Calculated properties

B1 MgSe (under uniaxial strain of +3.6% in the [001] direction) was studied in DD-r²SCANH, where its theoretical band gap equals 3.15 eV. When unstrained MgSe (zinc blende, F-43m) is measured, the band gap is 4.05 eV (300 K).